Formula; Symmetry; System; Method; Remark; Result
Pb3Sn2S5 (010) surface; C2/m, no. 12; d_slab = 8.2 Å; PET-OMat-S (machine-learned potential); -; surface energy σ 0.19 J m⁻²
Cd5ZnS3Se3; P3m1, no. 156; neutral S on the Se site (S(Se)) (site 3 of 3), 36-atom simulation cell, with respect to the elemental phases; SevenNet-0 (machine-learned potential); -; energy of formation -0.07 eV
TaMoTe4; -; I substituting for Te (site 2 of 4) in a sheet, 1 in 24; r²SCAN; doubtful; work function Φ 4.93 eV
ZrMoS2Te2; Cm; Ta substituting for Zr, 16.7% Ta; r²SCAN+D3(BJ); -; electronic DOS in a window of about ±0.4 eV centered on the Fermi energy 0.580 states/eV per atom
Cu5Al2Si; I4/mmm; (100) surface, 7.5 Å film; LDA; doubtful: the cells may differ in a second way, such as a distortion that only some of them made, so their differences needn't come from the stated change; electronic DOS in a window of about ±0.2 eV centered on the Fermi energy 0.278 states/eV per atom
Sr9CaSi6; C2/m; -; vdW-DF2; -; electronic DOS in a window of about ±0.4 eV centered on the Fermi energy 0.553 states/eV per atom
Ni2Cu13; P-1; (010) surface, 10.7 Å film; MEAM (force field); -; surface energy σ 1.45 J m⁻²
Zn2PBr; P-4m2; neutral P-on-Zn antisite, 32-atom cell, from the pure elements; vdW-DF2; doubtful: it includes the strain energy of another functional's geometry; energy of formation 2.05 eV
Fe2Si3; P-3m1, no. 164; -; PBEsol; -; electronic DOS in a window of about ±0.4 eV centered on the Fermi energy 0.620 states/eV per atom
Ta2S3 (110) surface; P2_1/m, no. 11; d_slab = 5.7 Å; PET-OMAD-S (machine-learned potential); -; surface energy σ 0.53 J m⁻²
ZnInGa; C2/m; (001) surface, 11.9 Å film; HSE03+SOC; doubtful; electronic DOS in a window of about ±0.2 eV centered on the Fermi energy 0.334 states/eV per atom
Y3Zr3TaN8; R-3m, no. 166; -; PBEsol; -; electronic DOS in a window of about ±0.4 eV centered on the Fermi energy 0.156 states/eV per atom
Ti5TaCo4; P4/mmm; -; PBEsol+DMFT; -; calculated energy band gap 0.00 eV
Ta10W (001) surface; C2/m, no. 12; d_slab = 12.3 Å; r²SCAN+D3(BJ)-ATM; -; electronic DOS in a window of about ±0.2 eV centered on the Fermi energy 1.192 states/eV per atom
BaCaZn (110) surface; P4/nmm, no. 129; d_slab = 10.9 Å; HSE06; -; calculated energy band gap 0.00 eV
Hf2Zr2Zn2In5; Pm; -; PBEsol; -; enthalpy of formation -0.29 eV per atom
MoTaS4; P-6m2, no. 187; substitutional Sb on the S site (Sb(S)) (next to 3 Mo), site fraction 1/16; HSE06; -; electronic DOS in a window of about ±0.4 eV centered on the Fermi energy 0.403 states/eV per atom
KGaSe2 (001) surface; C2/c, no. 15; d_slab = 21.4 Å; PET-OMat-S (machine-learned potential); -; surface energy σ 0.26 J m⁻²
BaCa3Se4; P63/mmc; neutral Ca interstitial, 48-atom cell; r²SCAN; -; largest local magnetic moment (spin contribution) 0.084 Bohr magnetons
FeMn2CoNi8; P-31m, no. 162; -; MACE-MPA-0 (machine-learned potential); -; "C44 64.26 GPa; max. Γ phonon freq. (computed cell) 254.2 cm-1; ν_H 0.289; longitudinal sound speed in the polycrystalline material 5.616 km s⁻¹; S-wave velocity of the polycrystalline material 3.059 km s⁻¹; elastic Debye temperature θ_D 454.2 K"
Zr2TaNbTe8; P-3m1; neutral Te vacancy (site 3 of 4), 36-atom cell; optB88-vdW; -; electronic DOS in a window of about ±0.4 eV centered on the Fermi energy 0.583 states/eV per atom
SrMgGa4 (11-20) surface; P-6m2, no. 187; d_slab = 4.4 Å; r²SCAN; -; calculated energy band gap 0.00 eV
Ni2InO4; I41/amd; Mn substituting for Ni, 1 in 8; r²SCAN; -; "electronic DOS in a window of about ±0.4 eV centered on the Fermi energy 0.248 states/eV per atom; spin polarization ratio near the Fermi energy 77.88 %; M_tot per cell 15 Bohr magnetons; largest local magnetic moment (spin contribution) 2.762 Bohr magnetons"
Co3Ga (100) surface; I4/mmm, no. 139; d_slab = 5.4 Å; r²SCAN; -; work function Φ 4.33 eV